{"formula": "CrCo2Al", "sg": "Fm-3m, No. 225", "case": "(001) in-plane biaxial strain of +2.4%, no out-of-plane cell relaxation", "xc": "PET-OMat-S (machine-learned potential)", "E_strained − E_unstrained [meV/atom]": 17.38, "direction-averaged in-plane stress σ_ip (positive for tension) [GPa]": 9.553}
{"formula": "Ruddlesden-Popper Ba2SnO4", "sg": "I4/mmm", "case": "+3% biaxial strain in the (110) plane", "xc": "DFT (PBEsol)", "low-frequency dielectric constant": 23.9}
{"formula": "LaScB2Te6", "sg": "R-3, No. 148", "xc": "MACE-MPA-0 (machine-learned potential)", "remark": "doubtful: it relaxed to a cell whose proportions differ from the given one's by over 8%; without LO-TO splitting", "top zone-centre optical mode [cm⁻¹]": 533}
{"formula": "rock-salt GeS", "sg": "Fm-3m, No. 225", "case": "under 5 GPa", "expt.": "GeS (amorphous) at ambient pressure: density 3.31 g/cm³ (freshly precipitated powder)", "xc": "r2SCAN meta-GGA", "a-axis lattice constant [Å]": 5.275, "theoretical density [g/cm³]": 4.738, "nearest-neighbor distance averaged over all atoms [Å]": 2.637, "shortest S–neighbor distance in the first coordination shell [Å]": 2.637, "first-shell S bond distance (max.) [Å]": 2.637, "volume change [%]": -6.210}